First-principles data

Calculations on the water-solvated [Pb(H3SiO4)(OH)(H2O)2] complex (seesaw, singlet, ligand bound by 1 O, protonated at O ×3; ligand, in any protonation state: silicate) with B3LYP-D4/C-PCM with 12 explicit outer waters yield a mean bond length from Pb to the ligand's O of 2.313 Å, a mean bond length from Pb to hydroxide of 2.299 Å, a mean bond length from Pb to water of 2.654 Å, a number of hydrogen bonds donated to the outer waters of 6 and a number of hydrogen bonds accepted from the outer waters of 6.
With DFT (PBEsol), we obtain for rock-salt CaO with 2 Zn for Ca in 16 formula units (one quasi-random cell, stress-free, space group Fmm2) (remark: not checked against measurements) a lowest zone-center optical phonon (32-atom cell, no LO-TO splitting) of 39 cm-1 and a highest zone-center optical phonon (32-atom cell, no LO-TO splitting) of 488 cm-1.
Calculations on a Br atom (no bond to the surface; accepting 4 H bonds from N) of reacted HBr (split into Br (with no bond to the surface) and H (on N)) on (NH2 + H)/AlN(10-10) (one Al-NH2 bond per top Al, one N-H bond per top N) (adsorbate coverage of 1.08 per nm²) with PBEsol ΔSCF on r²SCAN+rVV10 geometries (remark: its lab check passed, but had no case like this; other products may be lower) yield a core-level Br 3d5/2 binding energy (from the vacuum level of the adsorbate-free surface, calibrated to one measured line) of 71.82 eV.
Calculations on an In atom (bonded to 6 O; 3.07 Å from the defect) at interstitial H (charge -1; as H on metal; nearest metals Ga at 1.6 Å, In at 2.0 Å, In at 3.1 Å, In at 3.3 Å and In at 3.4 Å) in amorphous phase of In-Ga-Zn-O with 4:1:1 cation stoichiometry with LAK on r²SCAN geometries (remark: such values missed their lab check, which had only other elements; a learned potential made the glass; usually not the lowest form at this charge; includes a lasting rearrangement of the glass) yield a quadrupole coupling C_Q of ¹¹⁵In of 157 MHz.
Calculations on (0001) cleavage through a layer of substitutional Zr on Ru sites in ruthenium (Ru) (P63/mmc, #194) (zirconium sheet concentration 3.95/nm², equivalent to 1 in every 4 primitive planar cells, neutral supercell, split at an interlayer distance of 2.13 Å) with DFT (r2SCAN) yield a rigid separation energy (at a rigid opening of 0.25 Å) of 0.406 J/m², a rigid separation energy (at a rigid opening of 0.45 Å) of 1.043 J/m², a rigid separation energy (at a rigid opening of 0.57 Å) of 1.462 J/m², a rigid separation energy (at a rigid opening of 0.65 Å) of 1.744 J/m², a rigid separation energy (at a rigid opening of 0.9 Å) of 2.584 J/m² and a rigid separation energy (at a rigid opening of 1.4 Å) of 3.895 J/m².
With rev-vdW-DF2, we obtain for the transition state for diffusion of F into the Al-terminated θ-CuAl2(001) surface (weakest-bound atom of a 5.5 atoms/nm² F adlayer (4 per supercell), between its preferred adsorption site and its preferred subsurface site in the top 2.15 Å, others still adsorbed) (remark: the saddle leads to a state with another adatom moved) a vibrational frequency of F in the fixed host (lower of two modes across the path) of 225 cm⁻¹ and a vibrational frequency of F in the fixed host (higher of two modes across the path) of 232 cm⁻¹.
Calculations on a complex of a magnesium substitutional on hafnium and an oxygen vacancy defect (MgHf–VO) in m-hafnium oxide (O site with 3 Hf ligands, mean bond length 2.08 Å, net spin moment 1 μB when the charge is +1 and 0 μB when it is 0) with hybrid DFT (HSE06) (remark: one charge is never the lowest (negative U); such energies were too low in their lab check) yield a vertical emission energy if radiative (electron capture at charge +1) of 3.45 eV.
Calculations on the aqueous etching reaction in which HF acts with HCl to split the Si–N bond of Si(NHSiH3)F2-NHSiH3 (a model cluster for Si3N4) (extra explicit H2O: 3, etchant: 1 mol/L, preassociated, mechanism: associative) with ωB97M-V/SMD//B3LYP-D4 (remark: this method missed its lab check) yield an electronic energy of the third transition state relative to the separated reactants (Si-O forms) of -87.6 kJ/mol, an electronic energy of the fourth intermediate relative to the separated reactants (adduct) of -177.5 kJ/mol, an electronic energy of the fourth transition state relative to the separated reactants (H transfer) of -148.0 kJ/mol, an electronic energy of the fifth intermediate relative to the separated reactants (adduct) of -152.8 kJ/mol, an electronic energy of the fifth transition state relative to the separated reactants (Si-N breaks) of -101.7 kJ/mol and an electronic energy of the product complex relative to the separated reactants of -157.8 kJ/mol.
With RPBE on rescaled r²SCAN geometries, we obtain for cleavage on the (01-12) plane of IrAl3 (P63/mmc) (Na3As-type structure, cut between atomic planes 0.89 Å apart, with Ir and Al outermost on both sides) (remark: not checked against measurements; may be of another magnetic state) a relaxed work of separation (both faces together, in the 1×1 cell) of 2.36 J/m², a rigid work of separation (both faces together, unrelaxed) of 2.98 J/m² and a peak traction (in rigid separation, estimated at r2SCAN's peak opening) of 22.1 GPa.
With HISS, we obtain for interstitial O atom in the vicinity of the a-ZrO2/a-Al2O3 interface (5.3 Å past interface 1 into the amorphous ZrO2, for q = +2 bound to 1 O + 2 Zr, for q = -2 bound to 3 Zr) (remark: one site in one model; not converged with the cell's size; its depth differs with its charge; the same calculation in HSE06 missed its lab check) an effective correlation energy U (charge 0) of 1.14 eV and an effective correlation energy U (charge -1) of -1.88 eV.
With rev-vdW-DF2, we obtain for the Rh(C2H4)2(acac) adsorbate on Rh(211) in the presence of 11.2 pre-adsorbed H atoms per nm² (1.78 nm² cell, acac: acetylacetonate) a shortest bond from adsorbate Rh to surface Rh of 2.80 Å, a shortest bond from adsorbate C to surface Rh of 2.19 Å, a shortest bond from adsorbate O to surface Rh of 2.09 Å, a longest Rh-C bond length within the adsorbate of 2.16 Å, a longest C-C bond length within the adsorbate of 1.50 Å and a longest Rh-O bond length within the adsorbate of 2.10 Å.
With LAK on r²SCAN geometries, we obtain for an O atom (bonded to 4 Zn at 1.92 to 2.12 Å) in amorphous In-Zn mixed oxide with a molar In-to-Zn ratio of 1:5 (sample 6, generated by quenching, no defect introduced) (remark: such values missed their lab check; a learned potential made the glass; the sign means little, as η is near 1) a quadrupole coupling C_Q of ¹⁷O of 2.05 MHz.
With DD-PBE0 on HSE06 geometries, we obtain for Mg on Al's site next to Mg on Al's site in alpha-Al2O3 (R-3c) (charge -1, spin 1/2, about C1 symmetry, nucleus: Al with 6 O at 1.83 to 1.95 Å, 1.95 Å from the atom with the most spin) a quadrupole coupling eQVzz/h of ²⁷Al of 2.47 MHz and a net spin on the atom (in its Voronoi cell) of -0.006 electrons.
With harmonic transition-state theory on RPBE//rev-vdW-DF2, we obtain for the reaction Si2Cl6* → SiCl2SiCl3* + Cl* on Ni-terminated δ-Ni2Si(100) (axes b < a < c) precovered with 13.4 Si per nm² (1.05 nm² cell) (remark: the saddle is mainly another motion than the bond's breaking; may be too fast, as any rise to the separated fragments isn't counted; the reactant is unbound in this method, so this means little) a log10 of the forward rate constant in s⁻¹ (200 °C) of 3.1, a log10 of the forward rate constant in s⁻¹ (300 °C) of 4.7 and a log10 of the forward rate constant in s⁻¹ (400 °C) of 5.8.
With DD-PBE0 on HSE06 geometries, we obtain for a complex of a lanthanum substitutional on zirconium and a tantalum substitutional on zirconium (LaZr–TaZr) in monoclinic zirconia (P21/c, #14) (charge +1, spin 1/2, about C1 symmetry, nucleus: Ta with 7 O at 1.90 to 2.33 Å, part of the defect, 2.12 Å from the atom with the most spin) (remark: transition-metal guests' couplings missed their lab check; a lower, rearranged state exists; the PAW potential made test molecules' isotropic parts too large; the isotropic part lacks core polarization) an isotropic ¹⁸¹Ta hyperfine coupling a of -63.4 MHz.
With G0W0@ωB97X-D3(BJ)//ωB97X-D3(BJ), we obtain for gaseous IrCp2 (name: bis(cyclopentadienyl)iridium) (remark: not checked against measurements) a binding energy of occupied level 7 (counted from the highest, with levels of like energy grouped) of 8.7 eV, a binding energy of occupied level 8 (counted from the highest, with levels of like energy grouped) of 8.9 eV, a binding energy of occupied level 9 (counted from the highest, with levels of like energy grouped) of 9.9 eV, a binding energy of occupied level 10 (counted from the highest, with levels of like energy grouped) of 10.5 eV, a binding energy of occupied level 11 (counted from the highest, with levels of like energy grouped) of 10.7 eV and a binding energy of occupied level 12 (counted from the highest, with levels of like energy grouped) of 12.4 eV.
Calculations on Re on Ga's site in wurtzite GaN (P63mc) (charge +2, 2 unpaired electrons) with HSE06 (partly with r²SCAN force constants) + T-matrix (remark: not checked against measurements; the defect's scattering is probably a little low; a charged defect's resonance can depend on the cell's size; leaves out scattering by the defect's spin or reorientation; from a small supercell, whose images affect the defect strongly) yield a lowest resonant phonon-scattering frequency (sharp or broad, from the scattering phase shifts) of 2.9 THz.
With DFT (r2SCAN), we obtain for the (11-20) facet of scandium (Sc) (P63/mmc, #194) (relaxed 1×1 slab, 16.7 Å thick, cleaved across a 1.67 Å interlayer gap) (remark: a lower, probably false magnetic state was set aside) a work function of 3.22 eV. In the lab, Sc (hcp, P63/mmc) shows a work function of 3.5 eV.
With harmonic transition-state theory on rev-vdW-DF2, we obtain for the surface reaction Mo(NH3)P(PF3)3(ads) → MoP(PF3)3(ads) + NH3(ads) on Mo/N-terminated β-Mo2N(001) (remark: this method missed its lab check on barriers; the program warned about an electronic state) a log10 of the backward rate constant in s⁻¹ (300 °C, per site at unit coverages) of 1.9.
Calculations on Mg-substituted perovskite CaTiO3 (1 Mg on Ca sites per 8 formula units) (σ = 0, SG Pm, a_pc ≤ b_pc ≤ c_pc) with DFT (PBEsol) (remark: not checked against measurements; the perovskite cell's tilts and polarity may come from its cation order) yield a mean bond angle at the anions that join octahedra of 151.4 degrees and a largest deviation of a cell angle from 90° of 1.2 degrees.
Calculations on the gas-phase reaction SiCl4 + CH3SH → SiCl3SCH3 + HCl with ωB97X-D3(BJ) yield a Si-Cl distance (reacting bond in the first reactant) of 2.02 Å, a Si-Cl Mayer bond order (reacting bond in the first reactant) of 1.25, a Hirshfeld charge on the Si in the first reactant of 0.34 e, a H-S distance (reacting bond in the second reactant) of 1.34 Å and a H-S Mayer bond order (reacting bond in the second reactant) of 0.98.
With HISS, we obtain for C on Si's site with added H near the interface of nitrided SiO2 on the polar faces of 4H-SiC (5.8 Å from interface 1 into the 4H-SiC, Si-face (0001) 4H-SiC in contact with nitrided SiO2) (remark: one site in one model; not checked against measurements) a binding energy (positive if bound) relative to a free H atom (charge +1 before and after) of 3.66 eV, a binding energy (positive if bound) relative to a free H atom (charge 0 before and after) of 2.21 eV, a binding energy (positive if bound) relative to a free H atom (charge -1 before and after) of 2.85 eV, a binding energy (positive if bound) relative to a free H atom (Fermi level at the VBM of 4H-SiC) of 3.66 eV, a binding energy (positive if bound) relative to a free H atom (Fermi level at mid-gap of 4H-SiC) of 2.21 eV and a binding energy (positive if bound) relative to a free H atom (Fermi level at the CBM of 4H-SiC) of 2.74 eV.
With optB88-vdW on rev-vdW-DF2 geometries, we obtain for an ordered monolayer of the alcohol C8H18O (R-OH → RO* + ½ H2, R = octyl) on bare (100)-oriented TiN surface (molecular coverage 4.48 nm⁻², 2 per periodic cell) (remark: not checked against measurements; noisy by about 0.05 eV) a work function of the uncoated surface of 3.18 eV.
With rev-vdW-DF2, we obtain for the reaction Al(CH3CH(CH2)CH3)(EtCp)* → Al(EtCp)* + CH3CH(CH2)CH3* on Al-terminated Ni2Al3(10-11) (remark: this method puts whole depositions too far uphill; an adsorbate's ring lies on the surface, and has nearly left its metal) a reaction energy (each species adsorbed separately) of -0.36 eV.